We ran LDA on MgRuO3 (R-3) and found that its net spin moment is 0.07 μB/atom.
We ran PBE on ordered Hf0.5Zr0.5GeO4 (C2/m) and found that its a is 9.410 Å, its lattice parameter b is 6.163 Å, its c is 4.705 Å, its crystallographic density Dx is 6.610 g/cm³, its avg. NN distance rNN is 1.961 Å and its β (conventional cell) is 91.23 deg.
We ran PBEsol on Li8HfO6 (R-3) (+1.2% biaxial strain parallel to (0001)) and found that its hole eff. mass (directional harmonic avg.) is 1.227 mₑ, its strain energy per atom is 1.302 meV per atom and its average in-plane stress (σxx + σyy)/2 (tensile > 0) is 2.431 GPa.
We ran HSE06+D3(BJ) on Cs6OBr4 (R-3c) (+1.6% biaxial strain parallel to (0001)) and found that its computed energy gap is 2.85 eV.
When ordered Ta0.5Nb0.5O2 (Cmmm) is calculated with PBEsol, the a is 6.975 Å, the lattice parameter b is 6.980 Å, the c is 2.876 Å, the crystallographic density Dx is 8.014 g/cm³ and the avg. NN distance rNN is 2.013 Å.
When cubic LaAlO3 (Pm-3m) (+3.38% shear strain between [001] and [110]) is calculated with WC, the minimum optical phonon frequency ω_min at the Γ point (imaginary modes negative) is 151.6 cm^-1.
We ran r2SCAN on TaNb2N3 (P-6m2) (-1.5% biaxial strain in the (0001) plane) and found that its a is 2.904 Å, its c is 8.692 Å, its crystallographic density Dx is 10.69 g/cm³, its avg. NN distance rNN is 2.213 Å, its shortest N–neighbor distance in the first coordination shell is 2.211 Å and its longest N–X distance (X = first-shell neighbor) is 2.222 Å.
We ran TPSS on ordered Ta0.5Nb0.5Ru3 (P4/mmm) (remark: doubtful: it includes the strain energy of another functional's geometry) and found that its ΔEf is -0.14 eV per atom.